DFT results

According to DFT (PBEsol), triclinic BaSr<sub>3</sub>Sn<sub>4</sub>O<sub>8</sub> in #1 has an average distance between Sr and its 6 nearest neighbours of 2.670 angstrom.
According to DFT (PBEsol), triclinic SrCaMg<sub>2</sub>O<sub>8</sub> in #2 has an average distance between Sr and its 6 nearest neighbours of 2.515 angstrom.
At the DFT (PBEsol) level, monoclinic BaSr<sub>2</sub>Ca<sub>3</sub>Hg<sub>4</sub> in #6 shows an average distance between Sr and its 6 nearest neighbours of 3.379 angstrom and an average distance between Ba and its 6 nearest neighbours of 3.485 angstrom.